(100)-oriented ordered Mg0.5Zn0.5O surface in #59, 6.1 Å film by MACE-MPA-0 (machine-learned potential) (remark: doubtful: the cells may differ in a second way, such as a distortion that only some of them made, so their differences needn't come from the stated change) => γ_surf 0.97 J m-2
CuAl4 in I4/m, (001) surface, 7.9 Å film by DFT-PBE (remark: doubtful: it includes the strain energy of another functional's geometry) => γ_surf 0.89 J m-2
(10-11)-oriented ilmenite CdTiO3 surface in #148, 4.3 Å film by DFT-PBEsol => γ_surf 1.01 J m-2
Ta in Im-3m, (001) surface, 10.0 Å film by DFT-PBEsol (remark: doubtful: it includes the strain energy of another functional's geometry) => γ_surf 2.74 J m-2 [measured: Ta (bcc, Im-3m): mean surface energy = 2.8 J/m²]